DFT results

DFT-PBE predicts that a (100)-oriented calcium metatantalate surface (space group P4_2/mnm, no. 136) (t_film = 9.8 Å) has a mean distance to the nearest neighbour of 1.967 Å, a distance between the film's outermost nuclei of 9.742 Å and a shortest distance between two atoms of 1.814 Å.
DFT-PBE predicts that a (11-20)-oriented Ge2Si3C3Sn2 surface (space group R3m, no. 160) (t_film = 5.4 Å) has a mean distance to the nearest neighbour of 1.993 Å, a distance between the film's outermost nuclei of 4.741 Å and a shortest distance between two atoms of 1.371 Å.
DFT-PBE predicts that the (100) surface of YNi2Ge2 (space group I4/mmm) (4.1 Å film) has a mean distance to the nearest neighbour of 2.398 Å, a distance between the film's outermost nuclei of 2.743 Å and a shortest distance between two atoms of 2.329 Å.
DFT-PBE gives a (110)-oriented FePtNi2 surface (space group Pmmm, no. 47) (t_film = 6.4 Å) a mean distance to the nearest neighbour of 2.520 Å, a distance between the film's outermost nuclei of 4.308 Å and a shortest distance between two atoms of 2.482 Å.